Relaxed structures from a DFT study of OH adsorbed on GaN(10-10), with one OH on each top Ga and one H on each top N

They can include metastable forms and reference structures, such as a clean host or a free molecule. Learned potentials proposed many of the starting structures, and made any amorphous part.

A slab (Ga48H25N48O13, net moment 1 μB), relaxed in r2SCAN+rVV10 with the first 66 atoms held:
134
Lattice="10.8451 0 0 -4.9375 9.0948 0 0 0 31" pbc="T T F"
H 3.904 1.335 5
H 6.695 2.85 5.001
H -1.358 4.366 5.001
H 1.434 5.881 5.001
H 4.227 7.397 5
H -3.826 8.913 5
O 1.875 0.175 5.474
O 4.667 1.692 5.474
O 7.458 3.207 5.474
O -0.595 4.723 5.474
O 2.197 6.238 5.474
O 4.99 7.754 5.474
H 8.355 1.286 6.27
H 0.302 2.801 6.27
H 3.094 4.317 6.27
H 5.886 5.833 6.27
H -2.167 7.349 6.27
H 0.626 8.865 6.27
Ga 1.416 0.73 7.147
Ga 4.208 2.245 7.147
Ga 7 3.761 7.147
Ga -1.053 5.277 7.147
Ga 1.739 6.793 7.147
Ga 4.531 8.308 7.147
N 8.535 0.926 7.213
N 0.482 2.442 7.213
N 3.275 3.957 7.213
N 6.067 5.473 7.213
N -1.986 6.989 7.213
N 0.806 8.505 7.213
Ga 6.812 0.773 8.089
N 3.098 0.956 8.089
Ga -1.241 2.288 8.089
N 5.89 2.471 8.09
Ga 1.551 3.804 8.089
N -2.163 3.987 8.09
Ga 4.343 5.32 8.089
N 0.629 5.503 8.089
Ga -3.71 6.836 8.089
N 3.421 7.019 8.089
Ga -0.918 8.352 8.089
N -4.632 8.535 8.089
Ga 0.002 0.001 9.917
N 7.124 0.199 9.915
Ga 2.794 1.516 9.917
N -0.929 1.715 9.915
Ga 5.586 3.032 9.918
N 1.863 3.231 9.915
Ga -2.467 4.548 9.918
N 4.656 4.747 9.915
Ga 0.325 6.064 9.917
N -3.397 6.262 9.915
Ga 3.117 7.58 9.917
N -0.605 7.778 9.915
Ga 5.424 0.001 10.837
N 1.702 0.199 10.839
Ga 8.216 1.518 10.838
N 4.494 1.715 10.839
Ga 0.163 3.033 10.837
N 7.285 3.231 10.84
Ga 2.955 4.549 10.837
N -0.767 4.746 10.839
Ga 5.747 6.064 10.838
N 2.025 6.262 10.839
Ga -2.306 7.58 10.837
N 4.817 7.778 10.839
Ga 1.397 0.758 12.67
N 8.521 0.957 12.669
Ga 4.191 2.276 12.671
N 0.465 2.47 12.667
Ga 6.982 3.791 12.674
N 3.261 3.988 12.665
Ga -1.073 5.307 12.672
N 6.054 5.505 12.673
Ga 1.721 6.823 12.669
N -2.006 7.018 12.672
Ga 4.514 8.338 12.671
N 0.792 8.536 12.665
Ga 6.819 0.761 13.585
N 3.098 0.956 13.588
Ga -1.235 2.278 13.59
N 5.889 2.473 13.596
Ga 1.558 3.791 13.581
N -2.164 3.993 13.598
Ga 4.351 5.304 13.586
N 0.63 5.505 13.588
Ga -3.7 6.818 13.603
N 3.422 7.018 13.59
Ga -0.909 8.339 13.581
N -4.63 8.531 13.594
Ga -0.007 0.023 15.414
N 7.123 0.195 15.41
Ga 2.787 1.535 15.411
N -0.929 1.714 15.416
Ga 5.58 3.048 15.427
N 1.867 3.23 15.402
Ga 8.372 4.552 15.433
N 4.657 4.746 15.413
Ga 0.321 6.079 15.413
Ga 3.106 7.596 15.411
N -0.602 7.776 15.405
N -3.398 6.257 15.453
N 1.717 0.175 16.285
N 4.508 1.683 16.291
N 7.3 3.192 16.288
N -0.738 4.713 16.282
N 2.045 6.232 16.289
N 4.829 7.762 16.289
Ga 0.501 9.068 16.348
Ga 8.226 1.485 16.353
Ga 0.186 2.997 16.353
Ga 2.967 4.514 16.352
Ga 5.739 6.047 16.355
Ga -2.282 7.568 16.352
H 1.519 0.527 17.228
H 4.301 2.026 17.235
H -0.927 5.016 17.24
H 1.843 6.576 17.233
H 4.614 8.121 17.226
H 7.199 3.527 17.255
O 8.415 0.754 18.012
O 0.445 2.324 18.02
O 3.159 3.812 18.02
O 0.689 8.366 18.021
O 5.77 5.361 18.055
O -1.967 7.03 18.071
H -1.169 7.456 18.423
H 1.178 2.774 18.463
H 3.891 4.248 18.479
H 1.395 8.811 18.509
H 9.017 1.266 18.566
H -2.528 5.503 18.658
O 7.996 4.574 18.809
H 6.125 5.919 18.754

A slab (Ga48H25N48O13, net moment 1 μB), relaxed in r2SCAN+rVV10 with the first 66 atoms held:
134
Lattice="10.8451 0 0 -4.9375 9.0948 0 0 0 31" pbc="T T F"
H 3.904 1.335 5
H 6.695 2.85 5.001
H -1.358 4.366 5.001
H 1.434 5.881 5.001
H 4.227 7.397 5
H -3.826 8.913 5
O 1.875 0.175 5.474
O 4.667 1.692 5.474
O 7.458 3.207 5.474
O -0.595 4.723 5.474
O 2.197 6.238 5.474
O 4.99 7.754 5.474
H 8.355 1.286 6.27
H 0.302 2.801 6.27
H 3.094 4.317 6.27
H 5.886 5.833 6.27
H -2.167 7.349 6.27
H 0.626 8.865 6.27
Ga 1.416 0.73 7.147
Ga 4.208 2.245 7.147
Ga 7 3.761 7.147
Ga -1.053 5.277 7.147
Ga 1.739 6.793 7.147
Ga 4.531 8.308 7.147
N 8.535 0.926 7.213
N 0.482 2.442 7.213
N 3.275 3.957 7.213
N 6.067 5.473 7.213
N -1.986 6.989 7.213
N 0.806 8.505 7.213
Ga 6.812 0.773 8.089
N 3.098 0.956 8.089
Ga -1.241 2.288 8.089
N 5.89 2.471 8.09
Ga 1.551 3.804 8.089
N -2.163 3.987 8.09
Ga 4.343 5.32 8.089
N 0.629 5.503 8.089
Ga -3.71 6.836 8.089
N 3.421 7.019 8.089
Ga -0.918 8.352 8.089
N -4.632 8.535 8.089
Ga 0.002 0.001 9.917
N 7.124 0.199 9.915
Ga 2.794 1.516 9.917
N -0.929 1.715 9.915
Ga 5.586 3.032 9.918
N 1.863 3.231 9.915
Ga -2.467 4.548 9.918
N 4.656 4.747 9.915
Ga 0.325 6.064 9.917
N -3.397 6.262 9.915
Ga 3.117 7.58 9.917
N -0.605 7.778 9.915
Ga 5.424 0.001 10.837
N 1.702 0.199 10.839
Ga 8.216 1.518 10.838
N 4.494 1.715 10.839
Ga 0.163 3.033 10.837
N 7.285 3.231 10.84
Ga 2.955 4.549 10.837
N -0.767 4.746 10.839
Ga 5.747 6.064 10.838
N 2.025 6.262 10.839
Ga -2.306 7.58 10.837
N 4.817 7.778 10.839
Ga 1.402 0.765 12.669
N 8.527 0.959 12.674
Ga 4.19 2.277 12.669
N 0.463 2.471 12.675
Ga 6.983 3.791 12.672
N 3.262 3.99 12.666
Ga -1.074 5.303 12.672
N 6.053 5.505 12.67
Ga 1.714 6.822 12.666
N -2.004 7.017 12.667
Ga 4.514 8.338 12.674
N 0.788 8.534 12.66
Ga 6.816 0.76 13.577
N 3.101 0.959 13.591
Ga -1.23 2.269 13.613
N 5.89 2.474 13.588
Ga 1.561 3.792 13.583
N -2.161 3.98 13.598
Ga 4.354 5.307 13.59
N 0.628 5.502 13.589
Ga -3.702 6.823 13.594
N 3.415 7.016 13.585
Ga -0.911 8.339 13.582
N -4.627 8.542 13.591
Ga 0.017 0.031 15.431
N 7.11 0.202 15.391
Ga 2.795 1.536 15.419
Ga 5.585 3.037 15.416
N 1.872 3.234 15.407
Ga 8.37 4.552 15.422
N 4.664 4.735 15.415
Ga 0.314 6.081 15.411
N -3.39 6.25 15.417
Ga 3.075 7.605 15.415
N -0.602 7.775 15.401
N -0.919 1.718 15.474
N 4.856 7.695 16.104
N 1.743 0.164 16.279
N 4.515 1.684 16.292
N 7.305 3.191 16.293
Ga 2.977 4.526 16.343
N -0.754 4.726 16.288
N 2.037 6.23 16.292
Ga -2.28 7.539 16.347
Ga 8.216 1.465 16.387
Ga 0.196 3.034 16.369
Ga 5.773 6.018 16.365
Ga 0.498 9.06 16.353
H 4.32 2.026 17.238
H 7.108 3.525 17.242
H -0.949 5.071 17.234
H 1.831 6.578 17.235
H 1.54 0.416 17.25
O 3.188 3.839 18.023
O 5.969 5.361 18.045
O -2.043 6.882 18.029
O 0.708 8.37 18.021
O 8.164 0.818 18.072
O 0.595 2.612 18.104
H 9.029 0.544 18.425
H 1.44 3.02 18.363
H 1.473 8.805 18.431
H 3.888 4.29 18.513
H 6.679 5.819 18.514
H -1.298 7.318 18.466
O -0.039 0.18 18.747
H 0.232 1.138 18.712
H -4.742 8.944 19.618

A slab (Ga48H25N48O13, net moment 1 μB), relaxed in r2SCAN+rVV10 with the first 66 atoms held:
134
Lattice="10.8451 0 0 -4.9375 9.0948 0 0 0 31" pbc="T T F"
H 3.904 1.335 5
H 6.695 2.85 5.001
H -1.358 4.366 5.001
H 1.434 5.881 5.001
H 4.227 7.397 5
H -3.826 8.913 5
O 1.875 0.175 5.474
O 4.667 1.692 5.474
O 7.458 3.207 5.474
O -0.595 4.723 5.474
O 2.197 6.238 5.474
O 4.99 7.754 5.474
H 8.355 1.286 6.27
H 0.302 2.801 6.27
H 3.094 4.317 6.27
H 5.886 5.833 6.27
H -2.167 7.349 6.27
H 0.626 8.865 6.27
Ga 1.416 0.73 7.147
Ga 4.208 2.245 7.147
Ga 7 3.761 7.147
Ga -1.053 5.277 7.147
Ga 1.739 6.793 7.147
Ga 4.531 8.308 7.147
N 8.535 0.926 7.213
N 0.482 2.442 7.213
N 3.275 3.957 7.213
N 6.067 5.473 7.213
N -1.986 6.989 7.213
N 0.806 8.505 7.213
Ga 6.812 0.773 8.089
N 3.098 0.956 8.089
Ga -1.241 2.288 8.089
N 5.89 2.471 8.09
Ga 1.551 3.804 8.089
N -2.163 3.987 8.09
Ga 4.343 5.32 8.089
N 0.629 5.503 8.089
Ga -3.71 6.836 8.089
N 3.421 7.019 8.089
Ga -0.918 8.352 8.089
N -4.632 8.535 8.089
Ga 0.002 0.001 9.917
N 7.124 0.199 9.915
Ga 2.794 1.516 9.917
N -0.929 1.715 9.915
Ga 5.586 3.032 9.918
N 1.863 3.231 9.915
Ga -2.467 4.548 9.918
N 4.656 4.747 9.915
Ga 0.325 6.064 9.917
N -3.397 6.262 9.915
Ga 3.117 7.58 9.917
N -0.605 7.778 9.915
Ga 5.424 0.001 10.837
N 1.702 0.199 10.839
Ga 8.216 1.518 10.838
N 4.494 1.715 10.839
Ga 0.163 3.033 10.837
N 7.285 3.231 10.84
Ga 2.955 4.549 10.837
N -0.767 4.746 10.839
Ga 5.747 6.064 10.838
N 2.025 6.262 10.839
Ga -2.306 7.58 10.837
N 4.817 7.778 10.839
Ga 1.397 0.759 12.669
N 8.521 0.956 12.668
Ga 4.19 2.275 12.67
N 0.467 2.471 12.666
Ga 6.982 3.792 12.671
N 3.26 3.988 12.666
Ga -1.072 5.308 12.671
N 6.054 5.505 12.669
Ga 1.721 6.823 12.673
N -2 7.021 12.671
Ga 4.512 8.338 12.671
N 0.789 8.534 12.672
Ga 6.821 0.758 13.588
N 3.099 0.951 13.588
Ga -1.234 2.276 13.586
N 5.892 2.471 13.589
Ga 1.556 3.795 13.581
N -2.163 3.989 13.596
Ga 4.351 5.309 13.587
N 0.624 5.507 13.593
Ga -3.7 6.822 13.589
N 3.421 7.022 13.594
Ga -0.907 8.334 13.599
N -4.631 8.534 13.591
Ga 10.834 0.018 15.413
N 7.128 0.195 15.417
Ga 2.784 1.541 15.404
N -0.93 1.714 15.413
Ga 5.58 3.052 15.411
N 1.861 3.23 15.401
Ga -2.475 4.562 15.422
N 4.662 4.748 15.411
Ga 0.329 6.075 15.427
N -3.388 6.265 15.42
Ga 3.112 7.59 15.427
N -0.603 7.775 15.444
N 1.714 0.185 16.289
N 4.504 1.695 16.269
Ga 0.183 3 16.349
N 7.303 3.199 16.294
Ga 2.97 4.514 16.346
N -0.751 4.715 16.294
N 2.056 6.227 16.278
N 4.841 7.749 16.293
Ga 8.231 1.487 16.357
Ga 5.763 6.033 16.358
Ga -2.305 7.569 16.358
Ga 0.505 9.087 16.353
H 1.5 0.558 17.221
H 4.309 2.035 17.217
H 7.09 3.547 17.235
H 1.794 6.461 17.25
H 4.635 8.097 17.236
H -0.896 5.023 17.258
O 8.451 0.778 18.021
O 0.411 2.315 18.02
O 3.168 3.772 17.997
O 5.995 5.338 18.023
O -2.15 6.96 18.089
O 0.683 8.673 18.121
H 9.149 1.229 18.514
H 1.118 2.785 18.483
H 3.804 4.253 18.541
H 6.719 5.788 18.479
H 1.554 8.905 18.477
H -0.283 6.658 18.66
H -2.108 7.679 18.729
O 0.667 6.448 18.757
